Task: estimate the DFT (r2SCAN) result for BaInAl2Ge (Imm2).
Answer: calculated band gap 0.00 eV

Q: What does mBEEF give for L12-ordered AgCu3?
A: The volume is 12.9 Å³ per atom.

Task: estimate the CAM-B3LYP result for CdHgZn2Te4 (P-42m).
Answer: calculated band gap 3.52 eV

Q: What does PET-OMAD-S (machine-learned potential) give for GaAl5P3Sb3 (Pmm2)?
A: The energy of formation is -0.30 eV per atom.

Q: What does TASK give for Na2CuPS4 (I-4)?
A: The calculated band gap is 2.97 eV.

Q: What does EAM (force field) give for Co7Au (Fm-3m)?
A: The volume is 11.9 Å³ per atom.

Q: What does PBEsol+DMFT give for Sc3NiAl5 (P-62m)?
A: The largest lasting moment of a d shell in the paramagnet is 0.000 μB, the largest instantaneous moment of a d shell is 0.987 μB and the mass enhancement of the quasiparticles is 1.024.

Q: What does DFT (PBEsol) give for Ag5BrI4 (I4/mmm) (+2% biaxial strain in the (110) plane, other dimensions held)?
A: The calculated smallest direct gap is 2.022 eV.

Q: What does rVV10 give for Sr2CdCl6 (P-31m) (pressure: 1.5 GPa)?
A: The calculated smallest direct gap is 3.401 eV.

Task: estimate the SCAN+rVV10 result for Mg2TiGeO6 (C2/m) (on the lattice of Mg2SiGeO6).
Answer: calculated band gap 2.40 eV

Q: What does DFT (r2SCAN) give for ZnTlAlSeTe3 (P1)?
A: The mean electron mass is 0.34 electron masses.

Task: estimate the DFT (LDA) result for orthorhombic mercury(II) oxide (+2.25% shear deformation between [100] and [001]).
Answer: energy relative to the unstrained cell 0.233 meV/atom and shear stress 0.218 GPa

Task: estimate the DFT (PBEsol) result for Y2Rh3Si (R-3m).
Answer: bulk modulus 159 GPa

Q: What does rVV10 give for TiSn2S5Se (P3m1)?
A: The lowest optical phonon at the zone centre (negative if imaginary) is 23.54 cm⁻¹.

Q: What does DFT (r2SCAN) give for Ba2N2Br (C2/c) (-2.4% axial strain along [100] at fixed cross-section)?
A: The lowest optical phonon at the zone centre (negative if imaginary) is 62.14 cm⁻¹.

Q: What does DFT (PBEsol) give for HfCuSn (P-6m2)?
A: The resistivity times mean free path, ρλ (in the basal plane) is 37.07 10⁻¹⁶ Ω m², the resistivity times mean free path, ρλ (along c) is 28.49 10⁻¹⁶ Ω m², the Poisson's ratio (Hill average) is 0.279, the longitudinal speed of sound in a polycrystal is 4.375 km/s, the transverse speed of sound in a polycrystal is 2.424 km/s and the elastic Debye temperature is 306.6 K.

Q: What does DFT (r2SCAN) give for Ag2CdSiSSe3 (Cm) (+2% biaxial strain in the (001) plane, other dimensions held) (remark: without LO-TO splitting)?
A: The top optical phonon is 452 cm⁻¹.

Q: What does DFT (r2SCAN) give for Co2FeSn (P4/mmm)?
A: The calculated band gap is 0.00 eV.

Task: estimate the DFT (r2SCAN) result for BeHgCd2S4 (R3m) (remark: without LO-TO splitting).
Answer: top optical phonon 608 cm⁻¹

Task: estimate the DFT (r2SCAN) result for YInSe2 (R3m) (remark: without LO-TO splitting).
Answer: top optical phonon 197 cm⁻¹

Q: What does DFT (r2SCAN) give for Cu2CdSnSTe3 (Cm) (pressure: 1.5 GPa)?
A: The lowest optical phonon at the zone centre (negative if imaginary) is 45.04 cm⁻¹.

Q: What does DFT (r2SCAN) give for Nb2PtPd (P4/mmm)?
A: The resistivity at 300 K is 11.4 μΩ cm.

Q: What does DFT (r2SCAN) give for K4Pt2Se3S (C2)?
A: The static permittivity is 8.9.

Task: estimate the HISS result for ScZr2MgN (P4/mmm) (+2.4% biaxial strain in the (001) plane, other dimensions held).
Answer: lowest optical phonon at the zone centre (negative if imaginary) 182.6 cm⁻¹